Simulation summary

r2SCAN+D3(BJ) predicts that W3MoSeS5Te2 in Pm has a hole conductivity effective mass (directional harmonic mean) of 0.909 m₀ and an energy relative to the composition-weighted average of W3MoS6Te2 and W3MoSe6Te2 in their Pm forms of 0.162 meV/atom.
LDA gives CaMg2O12S3 in P63/m (remark: doubtful) a hole conductivity effective mass (directional harmonic mean) of 4.342 m₀.
LDA predicts that S3Se5Sn8 in Cm has a hole conductivity effective mass (directional harmonic mean) of 0.292 m₀.
rVV10 gives Br7ClHfZr in P1 (remark: doubtful) a hole conductivity effective mass (directional harmonic mean) of 1.356 m₀.